Task: estimate the r²SCAN+U result for Cs5Fe3O6 (space group P212121).
Answer: mean Bader basin volume (Cs) 34.8 Å³, mean Bader basin volume (Fe) 14.0 Å³ and mean Bader basin volume (O) 17.9 Å³

Task: estimate the r2SCAN result for ScHfAl2 (space group Cmmm).
Answer: mean Bader basin volume (Sc) 12.4 Å³, mean Bader basin volume (Hf) 18.8 Å³ and mean Bader basin volume (Al) 22.2 Å³

Task: estimate the r2SCAN result for Ta4NiGe (space group P4/mcc).
Answer: mean Bader basin volume (Ta) 16.4 Å³, mean Bader basin volume (Ni) 14.1 Å³ and mean Bader basin volume (Ge) 17.2 Å³

Task: estimate the r²SCAN+rVV10 result for CeSiI (space group P-3m1).
Answer: mean Bader basin volume (Ce) 22.0 Å³, mean Bader basin volume (Si) 21.2 Å³ and mean Bader basin volume (I) 44.8 Å³

Q: What does r2SCAN give for Ba3In5 (space group Cmcm)?
A: The mean Bader basin volume (Ba) is 31.6 Å³ and the mean Bader basin volume (In) is 36.7 Å³.

Task: estimate the r²SCAN+rVV10 result for C9H12Cl2N4 (space group P-1).
Answer: mean Bader basin volume (C) 8.8 Å³, mean Bader basin volume (H) 5.4 Å³, mean Bader basin volume (N) 14.6 Å³ and mean Bader basin volume (Cl) 30.8 Å³

Task: estimate the r2SCAN result for Hf5Ge2Sb2 (space group Cmce).
Answer: mean Bader basin volume (Hf) 15.9 Å³, mean Bader basin volume (Ge) 22.4 Å³ and mean Bader basin volume (Sb) 30.7 Å³

Task: estimate the r2SCAN result for BaIr2Ge2 (space group Fddd).
Answer: mean Bader basin volume (Ba) 25.5 Å³, mean Bader basin volume (Ir) 23.7 Å³ and mean Bader basin volume (Ge) 17.8 Å³

Task: estimate the r²SCAN+rVV10 result for C2H8Br2Si2 (space group Pbca).
Answer: mean Bader basin volume (Si) 5.9 Å³, mean Bader basin volume (C) 12.2 Å³, mean Bader basin volume (H) 9.8 Å³ and mean Bader basin volume (Br) 38.3 Å³

Task: estimate the r²SCAN+rVV10 result for BaCoSb2 (space group Cmcm).
Answer: mean Bader basin volume (Ba) 26.4 Å³, mean Bader basin volume (Co) 15.9 Å³ and mean Bader basin volume (Sb) 30.9 Å³

Q: What does r2SCAN give for NiPd3Ge2 (space group Ibam)?
A: The mean Bader basin volume (Ni) is 11.3 Å³, the mean Bader basin volume (Pd) is 16.4 Å³ and the mean Bader basin volume (Ge) is 13.3 Å³.

Q: What does r²SCAN+U+rVV10 give for Tl2NiI2Cl2 (space group Fmmm)?
A: The mean Bader basin volume (Tl) is 31.0 Å³, the mean Bader basin volume (Ni) is 17.2 Å³, the mean Bader basin volume (I) is 46.9 Å³ and the mean Bader basin volume (Cl) is 29.5 Å³.

Q: What does r2SCAN give for HfNiIr (space group Cmcm)?
A: The mean Bader basin volume (Hf) is 11.9 Å³, the mean Bader basin volume (Ni) is 12.4 Å³ and the mean Bader basin volume (Ir) is 20.2 Å³.

Task: estimate the r2SCAN result for β-Cd3TeO6.
Answer: mean Bader basin volume (Cd) 15.1 Å³, mean Bader basin volume (Te) 8.6 Å³ and mean Bader basin volume (O) 13.6 Å³

Task: estimate the r2SCAN result for NbMn2Pt9 (space group P4/mmm).
Answer: mean Bader basin volume (Nb) 11.3 Å³, mean Bader basin volume (Mn) 9.8 Å³ and mean Bader basin volume (Pt) 16.9 Å³

Task: estimate the r2SCAN result for Rb2Rh3S4 (space group Fmmm).
Answer: mean Bader basin volume (Rb) 27.4 Å³, mean Bader basin volume (Rh) 18.7 Å³ and mean Bader basin volume (S) 26.4 Å³